{"formula": "Sr₂Mg₄InGe₃", "sg": "No. 115", "case": "neutral Mg on the Ge site (4-fold site), 30-atom cell", "xc": "HLE17", "density of states within about 0.4 eV of the Fermi level [states/eV per atom]": 0.255}
{"formula": "UAsTe", "sg": "No. 129", "xc": "LDA+SOC", "density of states within about 0.4 eV of the Fermi level [states/eV per atom]": 1.932, "largest spin moment on one atom [μB]": 1.543, "largest orbital moment on one atom, in size [μB]": 2.681, "observed": "UAsTe (I4/mmm): ordered moment 1.29 μB (for U, neutron diffraction)"}
{"formula": "Sr6NbO8", "sg": "Fm-3m", "case": "neutral O vacancy (6-fold site), 30-atom cell", "xc": "N12", "density of states within about 0.4 eV of the Fermi level [states/eV per atom]": 0.390}
{"formula": "Ag₉Ga₂Sn₁₆", "sg": "No. 8", "case": "far pair", "xc": "GGA-PBEsol", "density of states within about 0.4 eV of the Fermi level [states/eV per atom]": 0.395}